Simulation summary

With r2SCAN meta-GGA, we obtain for hexagonal MnRu5 in P-62m, #189 an average atomic basin volume of manganese from Bader analysis of 9.9 Å³ and an average atomic basin volume of ruthenium from Bader analysis of 14.1 Å³.

With r²SCAN+rVV10, we obtain for monoclinic RbTlHfSe3 in P2_1/m, #11 an average atomic basin volume of rubidium from Bader analysis of 27.8 Å³, an average atomic basin volume of thallium from Bader analysis of 32.1 Å³, an average atomic basin volume of hafnium from Bader analysis of 13.7 Å³ and an average atomic basin volume of selenium from Bader analysis of 33.7 Å³.

Calculations on orthorhombic Sr2Au in Cmc2_1, #36 with r2SCAN meta-GGA yield an average atomic basin volume of strontium from Bader analysis of 29.5 Å³ and an average atomic basin volume of gold from Bader analysis of 53.4 Å³.

With r²SCAN+rVV10, we obtain for orthorhombic K2Li2SnTe4 in Fmm2, #42 an average atomic basin volume of potassium from Bader analysis of 22.3 Å³, an average atomic basin volume of lithium from Bader analysis of 4.0 Å³, an average atomic basin volume of tin from Bader analysis of 24.4 Å³ and an average atomic basin volume of tellurium from Bader analysis of 50.9 Å³.

Calculations on hexagonal Sc2InN in P6_3/mmc, #194 with r2SCAN meta-GGA yield an average atomic basin volume of scandium from Bader analysis of 11.1 Å³, an average atomic basin volume of indium from Bader analysis of 31.4 Å³ and an average atomic basin volume of nitrogen from Bader analysis of 15.1 Å³.

With r2SCAN meta-GGA, we obtain for orthorhombic TiNbAuZn in Pmmm, #47 an average atomic basin volume of titanium from Bader analysis of 10.8 Å³, an average atomic basin volume of niobium from Bader analysis of 16.5 Å³, an average atomic basin volume of gold from Bader analysis of 22.9 Å³ and an average atomic basin volume of zinc from Bader analysis of 14.8 Å³.

With r²SCAN+rVV10, we obtain for cubic Na6PbBr8 in Fm-3m, #225 an average atomic basin volume of sodium from Bader analysis of 9.6 Å³, an average atomic basin volume of lead from Bader analysis of 24.4 Å³ and an average atomic basin volume of bromine from Bader analysis of 41.7 Å³.

Calculations on orthorhombic Pd2AuAs in Cmcm, #63 with r2SCAN meta-GGA yield an average atomic basin volume of palladium from Bader analysis of 15.7 Å³, an average atomic basin volume of gold from Bader analysis of 19.2 Å³ and an average atomic basin volume of arsenic from Bader analysis of 14.4 Å³.

With r2SCAN meta-GGA, we obtain for hexagonal NiCu in P6_3/mmc, #194 an average atomic basin volume of nickel from Bader analysis of 11.1 Å³ and an average atomic basin volume of copper from Bader analysis of 10.7 Å³.

With r2SCAN meta-GGA, we obtain for monoclinic RuOsSb4 in P2/m, #10 an average atomic basin volume of ruthenium from Bader analysis of 18.4 Å³, an average atomic basin volume of osmium from Bader analysis of 20.4 Å³ and an average atomic basin volume of antimony from Bader analysis of 22.7 Å³.

With r²SCAN+U, we obtain for CaNp(PO4)2 in C2 an average atomic basin volume of calcium from Bader analysis of 12.2 Å³, an average atomic basin volume of neptunium from Bader analysis of 16.0 Å³, an average atomic basin volume of phosphorus from Bader analysis of 2.8 Å³ and an average atomic basin volume of oxygen from Bader analysis of 14.9 Å³.

With r²SCAN+U, we obtain for monoclinic BaMn2Si2O7 in C2/c, #15 an average atomic basin volume of barium from Bader analysis of 25.1 Å³, an average atomic basin volume of manganese from Bader analysis of 11.3 Å³, an average atomic basin volume of silicon from Bader analysis of 2.8 Å³ and an average atomic basin volume of oxygen from Bader analysis of 16.1 Å³.

With r2SCAN meta-GGA, we obtain for cubic YbSiO3 in Pm-3m, #221 an average atomic basin volume of ytterbium from Bader analysis of 12.5 Å³, an average atomic basin volume of silicon from Bader analysis of 2.6 Å³ and an average atomic basin volume of oxygen from Bader analysis of 10.6 Å³.

With r2SCAN meta-GGA, we obtain for monoclinic Er5(BO3)2F9 in C2/c, #15 an average atomic basin volume of erbium from Bader analysis of 11.8 Å³, an average atomic basin volume of boron from Bader analysis of 1.3 Å³, an average atomic basin volume of oxygen from Bader analysis of 12.0 Å³ and an average atomic basin volume of fluorine from Bader analysis of 12.1 Å³.

With r2SCAN meta-GGA, we obtain for trigonal Mg2Rh3Te in P-3m1, #164 an average atomic basin volume of magnesium from Bader analysis of 5.2 Å³, an average atomic basin volume of rhodium from Bader analysis of 21.2 Å³ and an average atomic basin volume of tellurium from Bader analysis of 19.3 Å³.

Calculations on triclinic C17H12Cl2N2O2Pb in P-1, #2 with r²SCAN+rVV10 yield an average atomic basin volume of nitrogen from Bader analysis of 13.5 Å³, an average atomic basin volume of hydrogen from Bader analysis of 6.3 Å³, an average atomic basin volume of lead from Bader analysis of 25.2 Å³, an average atomic basin volume of carbon from Bader analysis of 10.5 Å³, an average atomic basin volume of oxygen from Bader analysis of 16.3 Å³ and an average atomic basin volume of chlorine from Bader analysis of 31.8 Å³.